Simulation summary

polar orthorhombic (Pca21) ZrO2 ((101) film at 0% biaxial strain) was studied in r2SCAN+rVV10, where its Bader charge of Zr (average) equals 2.69 e and its Bader charge of O (average) equals -1.35 e.
ferroelectric orthorhombic (Pca2_1) ZrO2 with 3.12% uncompensated oxygen vacancies (per O site) ((111) film at -2% biaxial strain, Zr32O62 cell) was studied in r2SCAN+rVV10, where its Bader charge of Zr (average) equals 2.61 e and its Bader charge of O (average) equals -1.35 e.
Within r2SCAN+rVV10, non-polar orthorhombic (Pbcn) HfO2 with Zr on 75% of the cation sites, with the dopants filling adjacent cation planes in turn, normal to the polar phase's a axis (stress-free, Zr24Hf8O64 cell) is found to have a Bader charge of Zr (average) of 2.70 e, a Bader charge of Hf (average) of 2.74 e and a Bader charge of O (average) of -1.36 e.
Within DFT-r2SCAN, ZrN (Fm-3m, cubic) is found to have a mean Bader charge on zirconium of 1.98 e and a mean Bader charge on nitrogen of -1.98 e.
orthorhombic antipolar HfO2 (space group No. 61, Pbca) containing zirconium on 25% of its cation sites (stress-free, one quasi-random Hf24Zr8O64 cell) was studied in r2SCAN+rVV10, where its Bader charge of Zr (average) equals 2.69 e, its Bader charge of Hf (average) equals 2.73 e and its Bader charge of O (average) equals -1.36 e.
Within r2SCAN+rVV10, monoclinic P21/c ZrO2 with uncompensated V_O on 4.69% of the O sites (stress-free, Zr32O61 cell) is found to have a Bader charge of Zr (average) of 2.57 e and a Bader charge of O (average) of -1.35 e.
Within r2SCAN+rVV10, polar orthorhombic (Pca21) ZrO2 with N on 3.12% of the anion sites and F on 3.12% of the anion sites (stress-free, Zr32O60N2F2 cell) is found to have a Bader charge of Zr (average) of 2.68 e, a Bader charge of O (average) of -1.35 e, a Bader charge of N (average) of -1.67 e and a Bader charge of F (average) of -0.82 e.
Within r2SCAN+rVV10, N-substituted m-phase ZrO2 (P21/c) with an anion-site N fraction of 3.12% and a compensating O-vacancy fraction of 1.56% (clamped to the polar phase's (001) plane at 0% biaxial strain, in its own lowest orientation, Zr32O61N2 cell) is found to have a Bader charge of Zr (average) of 2.67 e, a Bader charge of N (average) of -1.70 e and a Bader charge of O (average) of -1.34 e.